Computed values

PBEsol on HSE06 geometries run on wurtzite GaN (space group P63mc), Ru on Ga's site, charge -1, spin 2, about Cs symmetry, nucleus: Ga with 4 N at 1.95 Å, 5.22 Å from the atom with the most spin (remark: the ground state is unsure; the isotropic part lacks core polarization) finished: ⁶⁹Ga isotropic hyperfine coupling = 8.96 MHz, axial hyperfine coupling constant b of ⁶⁹Ga (with A∥ = a + 2b) = 0.44 MHz